compound & symmetry & system & theory & remark & result \\
\hline
ordered AlP$_{0.5}$As$_{0.5}$ (100) surface & Pca2$_1$, orthorhombic & 13.6 Å thin film & HSE06 hybrid DFT & - & nearest-neighbor distance averaged over all atoms 2.347 angstrom; film thickness (nucleus to nucleus) 12.28 angstrom; shortest interatomic distance 2.260 angstrom \\
Yb$_2$OS$_2$ (010) surface & P2$_1$/c, monoclinic & 6.7 Å thin film & r2SCAN meta-GGA & - & nearest-neighbor distance averaged over all atoms 2.310 angstrom; film thickness (nucleus to nucleus) 6.174 angstrom; shortest interatomic distance 2.088 angstrom \\
Pt$_4$CuGa (100) surface & C2/m, monoclinic & 5.5 Å thin film & r2SCAN meta-GGA & - & nearest-neighbor distance averaged over all atoms 2.597 angstrom; film thickness (nucleus to nucleus) 3.380 angstrom; shortest interatomic distance 2.595 angstrom \\
InBiTe$_2$ (11$\bar{2}$0) surface & R$\bar{3}$m, rhombohedral & 4.5 Å thin film & r2SCAN meta-GGA & - & nearest-neighbor distance averaged over all atoms 2.979 angstrom; film thickness (nucleus to nucleus) 2.303 angstrom; shortest interatomic distance 2.894 angstrom \\
Zr$_4$NiGa (100) surface & I422, tetragonal & 10.0 Å thin film & r2SCAN meta-GGA & - & nearest-neighbor distance averaged over all atoms 2.687 angstrom; film thickness (nucleus to nucleus) 8.385 angstrom; shortest interatomic distance 2.572 angstrom \\
TiMnO$_4$ (100) surface & I$\bar{4}$m2, tetragonal & 3.7 Å thin film & r2SCAN meta-GGA & - & nearest-neighbor distance averaged over all atoms 1.812 angstrom; film thickness (nucleus to nucleus) 2.595 angstrom; shortest interatomic distance 1.768 angstrom \\
ZrTi$_2$WN$_2$ (010) surface & Amm2, orthorhombic & 10.4 Å thin film & r2SCAN meta-GGA & - & nearest-neighbor distance averaged over all atoms 2.081 angstrom; film thickness (nucleus to nucleus) 9.421 angstrom; shortest interatomic distance 2.004 angstrom \\
B2 ErZn (110) surface & - & 5.0 Å thin film & GGA-PBEsol & - & nearest-neighbor distance averaged over all atoms 2.910 angstrom; film thickness (nucleus to nucleus) 2.552 angstrom; shortest interatomic distance 2.910 angstrom \\
orthorhombic GeS & Pnma & sheet, 4 layers & r2SCAN+rVV10 & - & nearest-neighbor distance averaged over all atoms 2.419 angstrom; out-of-plane distance between the outermost atoms 18.47 angstrom; mean interlayer d-spacing 5.282 angstrom \\
Mg6AgAl & I4/mmm & (100) surface, 8.9 Å film & r2SCAN meta-GGA & - & nearest-neighbor distance averaged over all atoms 2.914 angstrom; film thickness (nucleus to nucleus) 6.804 angstrom; shortest interatomic distance 2.755 angstrom \\
AgTeSe$_4$ (110) surface & P2/c, monoclinic & 7.9 Å thin film & GGA-PBEsol & - & nearest-neighbor distance averaged over all atoms 2.461 angstrom; film thickness (nucleus to nucleus) 6.003 angstrom; shortest interatomic distance 2.350 angstrom \\
Mg$_8$ScPt$_6$ (10$\bar{1}$1) surface & R$\bar{3}$, rhombohedral & 12.3 Å thin film & r2SCAN meta-GGA & - & nearest-neighbor distance averaged over all atoms 2.647 angstrom; film thickness (nucleus to nucleus) 11.37 angstrom; shortest interatomic distance 2.587 angstrom \\
MgMo$_4$Ir$_5$ (101) surface & P4/mmm, tetragonal & 11.0 Å thin film & r2SCAN meta-GGA & - & nearest-neighbor distance averaged over all atoms 2.641 angstrom; film thickness (nucleus to nucleus) 10.34 angstrom; shortest interatomic distance 2.537 angstrom \\
Al$_6$Cu$_2$CoRh & P3m1, no. 156 & (11$\bar{2}$0) face, 8.1 Å thick film & r2SCAN meta-GGA & - & nearest-neighbor distance averaged over all atoms 2.432 angstrom; film thickness (nucleus to nucleus) 6.320 angstrom; shortest interatomic distance 2.362 angstrom \\
ordered AlP$_{0.6}$As$_{0.4}$ (010) surface & Cm, monoclinic & 7.8 Å thin film & HSE06 hybrid DFT & - & nearest-neighbor distance averaged over all atoms 2.354 angstrom; film thickness (nucleus to nucleus) 6.463 angstrom; shortest interatomic distance 2.319 angstrom \\
ScHfIr$_2$ & - & (100) film, ~9 Å thick ({110} of the parent cubic lattice), outermost Ir replaced by Cu & GGA-PBEsol & - & nearest-neighbor distance averaged over all atoms 2.673 angstrom; out-of-plane distance between the outermost atoms 6.754 angstrom; first-neighbor distance from a substitutional site to the film's host atoms 2.631 angstrom \\
V$_8$Mo$_4$Cr (110) surface & C2/m, monoclinic & 7.6 Å thin film & r2SCAN meta-GGA & - & nearest-neighbor distance averaged over all atoms 2.460 angstrom; film thickness (nucleus to nucleus) 6.898 angstrom; shortest interatomic distance 2.368 angstrom \\
PtNiO2 & R-3m & (11-20) surface, 5.7 Å film & GGA-PBEsol & not the ground state & nearest-neighbor distance averaged over all atoms 1.901 angstrom; film thickness (nucleus to nucleus) 4.298 angstrom; shortest interatomic distance 1.877 angstrom \\
In$_2$Al$_2$N$_3$P (11$\bar{2}$0) surface & P3m1, trigonal & 6.8 Å thin film & r2SCAN meta-GGA & - & nearest-neighbor distance averaged over all atoms 1.986 angstrom; film thickness (nucleus to nucleus) 6.942 angstrom; shortest interatomic distance 1.770 angstrom \\
La$_2$WN$_4$ (010) surface & Fddd, orthorhombic & 5.3 Å thin film & HSE06 hybrid DFT & - & nearest-neighbor distance averaged over all atoms 1.998 angstrom; film thickness (nucleus to nucleus) 4.623 angstrom; shortest interatomic distance 1.846 angstrom \\
EuTiO$_3$Cl (100) surface & C2/m, monoclinic & 9.3 Å thin film & GGA-PBEsol & - & nearest-neighbor distance averaged over all atoms 2.063 angstrom; film thickness (nucleus to nucleus) 8.648 angstrom; shortest interatomic distance 1.779 angstrom \\
Zr$_4$CuGa (101) surface & P4/mcc, tetragonal & 6.1 Å thin film & r2SCAN meta-GGA & - & nearest-neighbor distance averaged over all atoms 2.721 angstrom; film thickness (nucleus to nucleus) 4.604 angstrom; shortest interatomic distance 2.586 angstrom \\
Pb2Sn2S3Se & P4mm & (110) surface, 5.9 Å film & HSE06 hybrid DFT & - & nearest-neighbor distance averaged over all atoms 2.629 angstrom; film thickness (nucleus to nucleus) 2.945 angstrom; shortest interatomic distance 2.547 angstrom \\
Mg$_3$La$_3$Pd$_2$In (10$\bar{1}$0) surface & P$\bar{6}$2m, hexagonal & 6.5 Å thin film & r2SCAN meta-GGA & - & nearest-neighbor distance averaged over all atoms 2.858 angstrom; film thickness (nucleus to nucleus) 5.332 angstrom; shortest interatomic distance 2.725 angstrom \\
PtCu$_3$Zn (100) surface & C2/m, monoclinic & 8.2 Å thin film & r2SCAN meta-GGA & - & nearest-neighbor distance averaged over all atoms 2.513 angstrom; film thickness (nucleus to nucleus) 7.122 angstrom; shortest interatomic distance 2.457 angstrom \\
Sr$_2$BiI (11$\bar{2}$0) surface & R$\bar{3}$m, rhombohedral & 7.3 Å thin film & HSE06 hybrid DFT & - & nearest-neighbor distance averaged over all atoms 3.299 angstrom; film thickness (nucleus to nucleus) 5.258 angstrom; shortest interatomic distance 3.210 angstrom \\
Ba4SrAu5 & P4/mmm & (110) surface, 11.0 Å film & r2SCAN meta-GGA & - & nearest-neighbor distance averaged over all atoms 3.274 angstrom; film thickness (nucleus to nucleus) 8.663 angstrom; shortest interatomic distance 3.151 angstrom \\
Nb$_6$CN$_2$ & - & (10-10) film, ca. 9 Å thick, in the ordered crystal's own setting, outermost Nb sites occupied by Ti & GGA-PBEsol & - & nearest-neighbor distance averaged over all atoms 2.071 angstrom; out-of-plane distance between the outermost atoms 7.548 angstrom; first-neighbor distance from a substitutional site to the film's host atoms 1.942 angstrom \\
CaPdIn$_2$ (001) surface & Cmcm, orthorhombic & 3.9 Å thin film & r2SCAN meta-GGA & - & nearest-neighbor distance averaged over all atoms 2.819 angstrom; film thickness (nucleus to nucleus) 2.906 angstrom; shortest interatomic distance 2.777 angstrom \\
Cu3Au-type TiIr$_3$ (111) surface & - & 8.9 Å thin film & r2SCAN meta-GGA & - & nearest-neighbor distance averaged over all atoms 2.618 angstrom; film thickness (nucleus to nucleus) 6.557 angstrom; shortest interatomic distance 2.599 angstrom \\
MnCo$_2$Ga$_8$ (110) surface & Cmmm, orthorhombic & 19.2 Å thin film & GGA-PBEsol & - & nearest-neighbor distance averaged over all atoms 2.383 angstrom; film thickness (nucleus to nucleus) 17.89 angstrom; shortest interatomic distance 2.345 angstrom \\
CoPt (110) surface & I4$_1$/amd, tetragonal & 9.2 Å thin film & GGA-PBEsol & - & nearest-neighbor distance averaged over all atoms 2.544 angstrom; film thickness (nucleus to nucleus) 7.761 angstrom; shortest interatomic distance 2.511 angstrom \\